Computed values

InGaS3 (space group C2/m, #12), (001) face, 14.0 Å slab by r2SCAN => surface energy 0.76 J/m2
LaIrP (space group I41md), (110) surface, 5.8 Å film by r2SCAN+D3(BJ)-ATM (remark: doubtful: it includes the strain energy of another functional's geometry) => surface energy 1.31 J/m2
In3PAsSb (space group Cm, #8), (010) face, 4.4 Å slab by PET-OMAD-S (machine-learned potential) => surface energy 0.45 J/m2
Heusler TiCo2Sn, (110) face, 6.4 Å slab by MACE-MPA-0 (machine-learned potential) => surface energy 1.57 J/m2